DFT results

DFT (r2SCAN) gives tetragonal zircon bismuth vanadate (I4₁/amd) a number of 6s electrons per bismuth atom in filled states of 1.8, a centroid of the occupied Bi 6s PDOS (E_VBM = 0) of -7.70 eV, a number of 6p electrons per bismuth atom in filled states of 1.1, a centroid of the occupied Bi 6p PDOS (E_VBM = 0) of -4.16 eV, a number of 3d electrons per vanadium atom in filled states of 2.9 and a centroid of the occupied V 3d PDOS (E_VBM = 0) of -3.35 eV.
r2SCAN+rVV10 gives C₄H₁₀BaN₈O₆ (P-1) a CBM effective mass of 47.00 m₀.
r2SCAN+rVV10 predicts that Cl₈HgReTl₂ (P-1) has an E(VB) − E(VB−1) in the spin channel of the valence-band maximum of 0.06 eV.
DFT (r2SCAN) gives La2In2Ga (C2/m) a volume of 29.2 Å³/atom.
DFT (r2SCAN) predicts that BIrMg (P6₂22) has an iridium 5d density of states at the Fermi energy per eV per iridium atom of 0.29 and a boron 2p density of states at the Fermi energy per eV per boron atom of 0.26.
DFT (r2SCAN) predicts that the 121Sb Mössbauer spectrum of Sc5GaSb2 (I4/mcm) has a Sb isomer shift δ (vs. InSb) of 1.83 mm/s, a Mössbauer quadrupole coupling of antimony of 5.15 mm/s, an electric field gradient (EFG) Vzz at antimony nuclei of 11.7 ×10²¹ V/m² and a ηQ(Sb) of 0.99.
r2SCAN+U shifted to the HSE06 gap predicts that As₂NiO₄ (P4₂/mbc) has a threshold energy for direct absorption of 1 per micrometer of 4.40 eV, a theoretical absorption onset relative to the band gap of 0.43 eV, a threshold energy for direct absorption of 10 per micrometer of 4.76 eV, an α_direct at λ = 589 nm of 0.00 per μm and an ideal solar cell efficiency for a 0.5 μm thick absorber with direct absorption only of 0.0 %.
DFT (r2SCAN) gives Al₂Cu₄ScZn (R-3m) a colour parameter L* of 78, a CIELAB a* (+ red, − green) of 1, a b* (CIELAB color) of 1 and a metric chroma C*ab of 1.
DFT (r2SCAN) gives Fr3La(AsO4)2 (P-3m1) a mean net atomic charge of Fr from Bader analysis of 0.89 e, a mean net atomic charge of La from Bader analysis of 2.27 e, a mean net atomic charge of As from Bader analysis of 2.78 e and a mean net atomic charge of O from Bader analysis of -1.31 e.
Measurements on Sr3V2O8 (R-3m) find an optical gap of 3.85 eV (rhombohedral, fundamental absorption boundary, optical absorption). GW (G₀W₀@r2SCAN) gives palmierite-type strontium orthovanadate a theoretical minimum direct band gap of 6.33 eV, a Z_VBM of 0.76, a Z(CBM) of 0.76, a theoretical SOC-corrected band gap of 6.15 eV and a theoretical lowest direct energy gap with spin–orbit effects of 6.33 eV.
DFT (r2SCAN) predicts that Y2PdAu3Ge4 (P-4m2) has an ε2^inter(3 eV) of 11 and an ε2^inter(5 eV) of 8.1.
DFT (r2SCAN) gives Ta4GeC2P (P-6m2) a mean net atomic charge of Ta from Bader analysis of 1.60 e, a mean net atomic charge of Ge from Bader analysis of -1.03 e, a mean net atomic charge of C from Bader analysis of -2.00 e and a mean net atomic charge of P from Bader analysis of -1.38 e.
DFT (r2SCAN) gives ordered Hf₀.₅Ti₀.₅As (P-6m2) a theoretical bandgap energy of 0.00 eV.
DFT (r2SCAN) gives AlAu₂La₆ (Immm) a ρλ product along the least favorable axis of 32.6 ×10⁻¹⁶ Ω m².
DFT (r2SCAN) gives In₄Mg₅Sn₂ (Pbam) a ħω_p of 6.14 eV, a root-mean-square Fermi velocity of 9.83 ×10⁵ m/s, a ρ0 × λ of 13.7 ×10⁻¹⁶ Ω m², an ωp,min of 5.29 eV, a Drude plasma energy (maximum over directions) of 6.94 eV and a ρ0λ along the best axis of 11.1 ×10⁻¹⁶ Ω m².
DFT (r2SCAN) predicts that CrPd9In2 (P4/mmm) has a Fermi-level density of states of 0.77 per eV per atom.